Computed values

With r2SCAN+rVV10, we obtain for TlGa2(BO3)3 (Cc) a computed electronic band gap of 3.0 eV.
With r2SCAN meta-GGA, we obtain for the (010) double perovskite La2MgZrO6 surface a r2SCAN energy change on adsorption of H2 without dissociation of -0.15 eV.
With r2SCAN+U, we obtain for Mg12FeO13 (R-3) a shear modulus of 126 GPa and an elastic modulus (E) of 303 GPa.
With r2SCAN meta-GGA, we obtain for A15 Mo3Sn (Pm-3n) an E_form of 0.1 eV/atom.
With r2SCAN+rVV10, we obtain for the (-212) Y6Mg3O2N2Se6F2 surface (P-1) a VBM depth below vacuum of 5.0 eV.
Calculations on the (100) Ag2CdSiSe2S2 surface (C2) with r2SCAN meta-GGA yield a VBM depth below vacuum of 5.2 eV.
Calculations on the (01-12) TbYSb2 surface (P-3m1) with r2SCAN+rVV10 yield a workfunction of 3.9 eV.
With r2SCAN meta-GGA, we obtain for the neutral Nd vacancy in NdOsGeSi2 (I4mm) (under neodymium-rich conditions) an energy of formation of 4.9 eV.